Computed values

[ωB97M(2)//PBE0-D3(BJ)] gas-phase reaction Al(CH3)BrCl → AlBr + CH3Cl (remark: the same calculation in ωB97M-V missed its lab check on main-group barriers; the program warned about an electronic state): activation enthalpy at 298 K (one step) = 434.8 kJ/mol
[ωB97M-V//PBE0-D3(BJ)] gas-phase reaction CrO2(OiPr)2 → CrO2H(OiPr) + Me2CO (remark: not checked against measurements): activation enthalpy at 298 K (one step) = 179.4 kJ/mol, Gibbs energy of activation at 298 K and 1 bar (one step) = 177 kJ/mol, Gibbs energy of activation at 500 K and 1 bar (one step) = 175 kJ/mol, Gibbs energy of activation at 700 K and 1 bar (one step) = 174 kJ/mol